First-principles data

crystal & space group & functional & heat of formation [eV per atom] & measured \\
\hline
FeNb$_{11}$O$_{12}$ & #139 & r²SCAN+U & -2.20 & - \\
Ag2O3 & Fdd2 & r²SCAN+rVV10 & -0.09 & formation enthalpy 33.9 kJ/mol, or 0.0703 eV/atom (298 K) \\
Sr$_{4}$HfSb$_{4}$ & #218 & r²SCAN+rVV10 & -1.11 & - \\
BiCuTe$_{2}$ & #164 & HSE06 & -0.18 & BiCuTe2 (phase not stated): formation enthalpy -61.3 kJ/mol, or -0.159 eV/atom (298 K, EMF) \\
Sb$_{2}$PTeI & #160 & rev-vdW-DF2 & -0.07 & - \\
Au2GaAlO4 & P-3m1 & r2SCAN & -1.70 & - \\
Be$_{3}$SiAs$_{2}$Te$_{2}$ & #51 & r²SCAN+rVV10 & -0.33 & - \\
beta-Ga & - & r2SCAN & 0.08 & - \\